DFT results

Formula, System, Theory, Remark, Enthalpy of mixing from the two-dimensional end members BiSbTe3 and BiSbSe3 of the same structure type [meV per atom]
BiSbTeSe2, sheet, WC, doubtful: it includes the strain energy of another functional's geometry, 15.32